Computed values

Compound & Symmetry & System & Method & Isomer shift against Ir metal (Ir) [mm/s] \\
\hline
CaIr$_{2}$Zn$_{4}$ & #139 & 193Ir Mössbauer spectrum & r2SCAN & -0.47 \\
LaTaIr$_{2}$Al & #119 & 193Ir Mössbauer spectrum & r2SCAN & 2.15 \\